crystal; case; functional; remark; result
*SiF3N(CH3)2 → *SiF2N(CH3)2 + *F on Mo3Si(110) (Si-terminated); -; harmonic transition-state theory on rev-vdW-DF2; "this method missed its lab check on barriers; the barrier may be too low, as DFT didn't follow the whole path; DFT didn't follow the whole path"; "log₁₀ of the forward rate constant k_f (s⁻¹) at 200 °C 6.2; log₁₀ of the forward rate constant k_f (s⁻¹) at 300 °C 7.0; log₁₀ of the forward rate constant k_f (s⁻¹) at 400 °C 7.6; log10 of the site-normalized backward rate constant in s⁻¹ at unit coverages, 300 °C 1.3; log10 of the reactive sticking coefficient at 300 °C -5.5"
Co(tmeda)Cl2* + Al(C2H5)2* → Co(tmeda)Cl* + Al(C2H5)2Cl* on the Al/Co-terminated CoAl(110) surface; tmeda: tetramethylethylenediamine; harmonic transition-state theory on rev-vdW-DF2; "this method missed its lab check on barriers; only an estimate, as no saddle converged"; "log10 of the forward reaction rate per site in s⁻¹ at unit coverages and 200 °C 7.8; log10 of the forward reaction rate per site in s⁻¹ at unit coverages and 300 °C 8.5; log10 of the forward reaction rate per site in s⁻¹ at unit coverages and 400 °C 9.0; log10 of the site-normalized backward rate constant in s⁻¹ at unit coverages, 300 °C 2.7"
*SiH2Cl → *SiHCl + *H on TaSi2(10-12) (Si-terminated); -; harmonic transition-state theory on r2SCAN+rVV10//rev-vdW-DF2; "the same calculation in rev-vdW-DF2 missed its lab check on barriers; further bonds break past the saddle"; "log₁₀ of the forward rate constant k_f (s⁻¹) at 200 °C 13.0; log₁₀ of the forward rate constant k_f (s⁻¹) at 300 °C 13.1; log₁₀ of the forward rate constant k_f (s⁻¹) at 400 °C 13.1; log10 of the site-normalized backward rate constant in s⁻¹ at unit coverages, 300 °C 9.9"
dissociation of Al(N(CH3)2)Cl* into Al(N(CH3)2)* and Cl* on Al/Ni-terminated NiAl(110); -; harmonic transition-state theory on RPBE//rev-vdW-DF2; -; "log₁₀ of the forward rate constant k_f (s⁻¹) at 200 °C 5.3; log₁₀ of the forward rate constant k_f (s⁻¹) at 300 °C 6.8; log₁₀ of the forward rate constant k_f (s⁻¹) at 400 °C 7.9; log10 of the site-normalized backward rate constant in s⁻¹ at unit coverages, 300 °C 12.4"
Ti(NH2)F2* dissociation into TiF2* and NH2* on the N/Ti-terminated TiN(100) surface; -; harmonic transition-state theory on rev-vdW-DF2; this method missed its lab check on barriers; "log₁₀ of the forward rate constant k_f (s⁻¹) at 200 °C -0.6; log₁₀ of the forward rate constant k_f (s⁻¹) at 300 °C 1.7; log₁₀ of the forward rate constant k_f (s⁻¹) at 400 °C 3.4; log10 of the site-normalized backward rate constant in s⁻¹ at unit coverages, 300 °C 10.0"
WCl5* → WCl4* + Cl* on the Si-terminated tetragonal WSi2(112) surface; -; harmonic transition-state theory on rev-vdW-DF2; "this method missed its lab check on barriers; a reactant or product has no intact minimum; further bonds break past the saddle"; "log₁₀ of the forward rate constant k_f (s⁻¹) at 200 °C 11.9; log₁₀ of the forward rate constant k_f (s⁻¹) at 300 °C 12.1; log₁₀ of the forward rate constant k_f (s⁻¹) at 400 °C 12.2; log10 of the reactive sticking coefficient at 300 °C 0.0"
the reaction SiCl2OH* → SiClOH* + Cl* on Si-terminated tetragonal MoSi2(112); -; harmonic transition-state theory on r2SCAN+rVV10//rev-vdW-DF2; "the same calculation in rev-vdW-DF2 missed its lab check on barriers; the saddle has no imaginary mode on a rigid slab"; "log₁₀ of the forward rate constant k_f (s⁻¹) at 200 °C 10.6; log₁₀ of the forward rate constant k_f (s⁻¹) at 300 °C 11.0; log₁₀ of the forward rate constant k_f (s⁻¹) at 400 °C 11.3; log10 of the site-normalized backward rate constant in s⁻¹ at unit coverages, 300 °C 8.2"
the reaction CH2C(O)CC(C)O* → CHC(O)CC(C)O* + H* on Mo(321); -; harmonic transition-state theory on rev-vdW-DF2; this method missed its lab check on barriers; "log₁₀ of the forward rate constant k_f (s⁻¹) at 200 °C 10.1; log₁₀ of the forward rate constant k_f (s⁻¹) at 300 °C 10.7; log₁₀ of the forward rate constant k_f (s⁻¹) at 400 °C 11.1; log10 of the site-normalized backward rate constant in s⁻¹ at unit coverages, 300 °C 4.6"
reaction Al(hfac)(CH3)* → Al(hfac)* + CH3* on Rh(211); hfac: hexafluoroacetylacetonate; harmonic transition-state theory on optB88-vdW//rev-vdW-DF2; the same calculation in rev-vdW-DF2 missed its lab check on barriers; "log₁₀ of the forward rate constant k_f (s⁻¹) at 200 °C 12.3; log₁₀ of the forward rate constant k_f (s⁻¹) at 300 °C 12.4; log₁₀ of the forward rate constant k_f (s⁻¹) at 400 °C 12.4; log10 of the site-normalized backward rate constant in s⁻¹ at unit coverages, 300 °C 8.1"
the reaction TiCl* → Ti* + Cl* on Al-terminated Al3Ti(110); -; harmonic transition-state theory on rev-vdW-DF2; this method missed its lab check on barriers; "log₁₀ of the forward rate constant k_f (s⁻¹) at 200 °C 1.9; log₁₀ of the forward rate constant k_f (s⁻¹) at 300 °C 3.7; log₁₀ of the forward rate constant k_f (s⁻¹) at 400 °C 5.0; log10 of the site-normalized backward rate constant in s⁻¹ at unit coverages, 300 °C 12.0"
the reaction CH2C(CH2)CHO* → CH2C(CH2)CO* + H* on Ru(10-11); -; harmonic transition-state theory on optB88-vdW//rev-vdW-DF2; the same calculation in rev-vdW-DF2 missed its lab check on barriers; "log₁₀ of the forward rate constant k_f (s⁻¹) at 200 °C 8.3; log₁₀ of the forward rate constant k_f (s⁻¹) at 300 °C 9.2; log₁₀ of the forward rate constant k_f (s⁻¹) at 400 °C 9.8; log10 of the site-normalized backward rate constant in s⁻¹ at unit coverages, 300 °C 7.4"
elementary step NH3(ads) + O(ads) → NH2(ads) + OH(ads) on θ-CuAl2(001) with Al termination; -; harmonic transition-state theory on r2SCAN+rVV10//rev-vdW-DF2; the same calculation in rev-vdW-DF2 missed its lab check on barriers; "log10 of the forward reaction rate per site in s⁻¹ at unit coverages and 200 °C 4.4; log10 of the forward reaction rate per site in s⁻¹ at unit coverages and 300 °C 5.8; log10 of the forward reaction rate per site in s⁻¹ at unit coverages and 400 °C 6.8; log10 of the site-normalized backward rate constant in s⁻¹ at unit coverages, 300 °C 6.2"
the reaction Al(C2H5)2* + TaI5* → Al(C2H5)2I* + TaI4* on Al-terminated Al3Ta(110); -; harmonic transition-state theory on r2SCAN+rVV10//rev-vdW-DF2; "the same calculation in rev-vdW-DF2 missed its lab check on barriers; a lower minimum lies just before the saddle; further bonds break past the saddle"; "log10 of the forward reaction rate per site in s⁻¹ at unit coverages and 200 °C 13.0; log10 of the forward reaction rate per site in s⁻¹ at unit coverages and 300 °C 13.1; log10 of the forward reaction rate per site in s⁻¹ at unit coverages and 400 °C 13.1"
bond scission of adsorbed SiH3F that gives SiH3* and F* on iridium (211); -; harmonic transition-state theory on RPBE//rev-vdW-DF2; "the path may rise further; it probably has a faster way to split; only an estimate, as no saddle converged; a reactant or product has no intact minimum; further bonds break past the saddle; the reactant is unbound in this method, so this means little"; "log₁₀ of the forward rate constant k_f (s⁻¹) at 200 °C 8.5; log₁₀ of the forward rate constant k_f (s⁻¹) at 300 °C 9.0; log₁₀ of the forward rate constant k_f (s⁻¹) at 400 °C 9.4"
reaction H2* + I* → HI* + H* on Si-terminated TiSi(210) (axes b < c < a); -; harmonic transition-state theory on RPBE//rev-vdW-DF2; -; "log10 of the forward reaction rate per site in s⁻¹ at unit coverages and 200 °C -0.4; log10 of the forward reaction rate per site in s⁻¹ at unit coverages and 300 °C 1.9; log10 of the forward reaction rate per site in s⁻¹ at unit coverages and 400 °C 3.5; log10 of the site-normalized backward rate constant in s⁻¹ at unit coverages, 300 °C 9.8"
bond scission of adsorbed OCHNCH(O)CO that gives OCHNCHCO* and O* on copper (111); -; harmonic transition-state theory on r2SCAN+rVV10//rev-vdW-DF2; the same calculation in rev-vdW-DF2 missed its lab check on barriers; "log₁₀ of the forward rate constant k_f (s⁻¹) at 200 °C 4.6; log₁₀ of the forward rate constant k_f (s⁻¹) at 300 °C 6.0; log₁₀ of the forward rate constant k_f (s⁻¹) at 400 °C 6.9; log10 of the site-normalized backward rate constant in s⁻¹ at unit coverages, 300 °C 6.9"
decomposition of chemisorbed or physisorbed SiH3I to surface-bound SiH3 and I on Co/Si-terminated CoSi(100); -; harmonic transition-state theory on r2SCAN+rVV10//rev-vdW-DF2; "the same calculation in rev-vdW-DF2 missed its lab check on barriers; it probably has a faster way to split; the slab's lower magnetic state isn't used"; "log₁₀ of the forward rate constant k_f (s⁻¹) at 200 °C 9.2; log₁₀ of the forward rate constant k_f (s⁻¹) at 300 °C 9.8; log₁₀ of the forward rate constant k_f (s⁻¹) at 400 °C 10.2; log10 of the site-normalized backward rate constant in s⁻¹ at unit coverages, 300 °C 8.0; log10 of the reactive sticking coefficient at 300 °C 0.0"
reaction Ni(Me-amd)* + H* → Ni* + HMe-amd* on Ni-terminated δ-Ni2Si(100) (axes b < a < c); HMe-amd: N,N'-dimethylacetamidine, Me-amd: N,N'-dimethylacetamidinate; harmonic transition-state theory on RPBE//rev-vdW-DF2; "the saddle is only one stage's, and another may be higher; DFT didn't follow the whole path"; "log10 of the forward reaction rate per site in s⁻¹ at unit coverages and 200 °C 5.6; log10 of the forward reaction rate per site in s⁻¹ at unit coverages and 300 °C 6.9; log10 of the forward reaction rate per site in s⁻¹ at unit coverages and 400 °C 7.8; log10 of the site-normalized backward rate constant in s⁻¹ at unit coverages, 300 °C 7.6"
reaction Co(CH3CH(CH3)NC(CH2)NCH(CH3)CH3)(iPr-amd)* → Co(iPr-amd)* + CH3CH(CH3)NC(CH2)NCH(CH3)CH3* on Si-terminated CoSi2(111); iPr-amd: N,N'-diisopropylacetamidinate; harmonic transition-state theory on optB88-vdW//rev-vdW-DF2; the same calculation in rev-vdW-DF2 missed its lab check on barriers; "log₁₀ of the forward rate constant k_f (s⁻¹) at 200 °C 6.6; log₁₀ of the forward rate constant k_f (s⁻¹) at 300 °C 7.7; log₁₀ of the forward rate constant k_f (s⁻¹) at 400 °C 8.5; log10 of the site-normalized backward rate constant in s⁻¹ at unit coverages, 300 °C -7.2"
Si(CH3)3* fragmentation step giving Si(CH3)2* + CH3* on an W(110) slab; -; harmonic transition-state theory on optB88-vdW//rev-vdW-DF2; the same calculation in rev-vdW-DF2 missed its lab check on barriers; "log₁₀ of the forward rate constant k_f (s⁻¹) at 200 °C 8.0; log₁₀ of the forward rate constant k_f (s⁻¹) at 300 °C 8.9; log₁₀ of the forward rate constant k_f (s⁻¹) at 400 °C 9.6; log10 of the site-normalized backward rate constant in s⁻¹ at unit coverages, 300 °C 4.6"
reaction Ti(N(CH3)2)2(Cp)* → Ti(N(CH3)2)2* + (Cp)* on Al-terminated γ-TiAl(110); -; harmonic transition-state theory on RPBE//rev-vdW-DF2; "the saddle has no imaginary mode on a rigid slab; DFT didn't follow the whole path"; "log₁₀ of the forward rate constant k_f (s⁻¹) at 200 °C 2.6; log₁₀ of the forward rate constant k_f (s⁻¹) at 300 °C 4.8; log₁₀ of the forward rate constant k_f (s⁻¹) at 400 °C 6.3"
Pt(CH3)3* fragmentation step giving Pt(CH3)2* + CH3* on an Pt(111) slab; -; harmonic transition-state theory on RPBE//rev-vdW-DF2; -; "log₁₀ of the forward rate constant k_f (s⁻¹) at 200 °C 3.8; log₁₀ of the forward rate constant k_f (s⁻¹) at 300 °C 5.3; log₁₀ of the forward rate constant k_f (s⁻¹) at 400 °C 6.4; log10 of the site-normalized backward rate constant in s⁻¹ at unit coverages, 300 °C 2.2"
reaction Mo((CH3)3CNH)((CH3)3CN)(NH2)* → Mo((CH3)3CNH)((CH3)3CN)(NH)* + H* on Mo/N-terminated β-Mo2N(001); -; harmonic transition-state theory on RPBE//rev-vdW-DF2; the program warned about an electronic state; "log₁₀ of the forward rate constant k_f (s⁻¹) at 200 °C 5.2; log₁₀ of the forward rate constant k_f (s⁻¹) at 300 °C 6.7; log₁₀ of the forward rate constant k_f (s⁻¹) at 400 °C 7.9"
cyclo[CH2CH2CH2CH2CH2]* → cyclo[CH2CH2CH2CH2CH]* + H* on Si-terminated PtSi(011) (b < a < c); -; harmonic transition-state theory on r2SCAN+rVV10//rev-vdW-DF2; the same calculation in rev-vdW-DF2 missed its lab check on barriers; "log₁₀ of the forward rate constant k_f (s⁻¹) at 200 °C 2.4; log₁₀ of the forward rate constant k_f (s⁻¹) at 300 °C 4.0; log₁₀ of the forward rate constant k_f (s⁻¹) at 400 °C 5.1; log10 of the site-normalized backward rate constant in s⁻¹ at unit coverages, 300 °C -7.7; log10 of the reactive sticking coefficient at 300 °C -7.9"
conversion of adsorbed Hf(NH2)Cl3 and adsorbed hydrogen into adsorbed Hf(NH2)Cl2 and adsorbed HCl on Hf/N-terminated HfN(100); -; harmonic transition-state theory on r2SCAN+rVV10//rev-vdW-DF2; "the same calculation in rev-vdW-DF2 missed its lab check on barriers; the program warned about an electronic state; freeing the products takes more than this barrier; a much lower path may exist; probably too high; only an estimate, as no saddle converged; a reactant or product has no intact minimum"; "log10 of the forward reaction rate per site in s⁻¹ at unit coverages and 200 °C -20.8; log10 of the forward reaction rate per site in s⁻¹ at unit coverages and 300 °C -14.6; log10 of the forward reaction rate per site in s⁻¹ at unit coverages and 400 °C -10.2"
the reaction Al(CH3)2* + RuF5* → Al(CH3)2F* + RuF4* on Al-terminated RuAl(100); -; harmonic transition-state theory on RPBE//rev-vdW-DF2; a lower minimum lies just before the saddle; "log10 of the forward reaction rate per site in s⁻¹ at unit coverages and 200 °C 9.2; log10 of the forward reaction rate per site in s⁻¹ at unit coverages and 300 °C 9.9; log10 of the forward reaction rate per site in s⁻¹ at unit coverages and 400 °C 10.4"
reaction Ir(C2H4)2(Cp)* + H* → Ir(C2H4)2* + CpH* on Al/Ir-terminated IrAl(110); -; harmonic transition-state theory on RPBE//rev-vdW-DF2; DFT didn't follow the whole path; "log10 of the forward reaction rate per site in s⁻¹ at unit coverages and 200 °C -8.2; log10 of the forward reaction rate per site in s⁻¹ at unit coverages and 300 °C -5.0; log10 of the forward reaction rate per site in s⁻¹ at unit coverages and 400 °C -2.8; log10 of the site-normalized backward rate constant in s⁻¹ at unit coverages, 300 °C -14.3"
the reaction AlH2(CH2CHCH2)* → AlH(CH2CHCH2)* + H* on Al/Rh-terminated RhAl(110); -; harmonic transition-state theory on rev-vdW-DF2; this method missed its lab check on barriers; "log₁₀ of the forward rate constant k_f (s⁻¹) at 200 °C 12.9; log₁₀ of the forward rate constant k_f (s⁻¹) at 300 °C 12.9; log₁₀ of the forward rate constant k_f (s⁻¹) at 400 °C 12.9; log10 of the site-normalized backward rate constant in s⁻¹ at unit coverages, 300 °C 11.9; log10 of the reactive sticking coefficient at 300 °C 0.0"
reaction Ti(CH3NCH2)(N(CH3)2)* → Ti(N(CH3)2)* + CH3NCH2* on Si-terminated C49-TiSi2(021) (axes a < c < b); -; harmonic transition-state theory on r2SCAN+rVV10//rev-vdW-DF2; the same calculation in rev-vdW-DF2 missed its lab check on barriers; "log₁₀ of the forward rate constant k_f (s⁻¹) at 200 °C 2.9; log₁₀ of the forward rate constant k_f (s⁻¹) at 300 °C 4.8; log₁₀ of the forward rate constant k_f (s⁻¹) at 400 °C 6.1; log10 of the site-normalized backward rate constant in s⁻¹ at unit coverages, 300 °C 4.6"
reaction CoO(iPr-amd)* → CoO* + iPr-amd* on Co(0001); iPr-amd: N,N'-diisopropylacetamidinate; harmonic transition-state theory on rev-vdW-DF2; this method missed its lab check on barriers; "log₁₀ of the forward rate constant k_f (s⁻¹) at 200 °C 3.3; log₁₀ of the forward rate constant k_f (s⁻¹) at 300 °C 4.9; log₁₀ of the forward rate constant k_f (s⁻¹) at 400 °C 6.1; log10 of the site-normalized backward rate constant in s⁻¹ at unit coverages, 300 °C 9.8"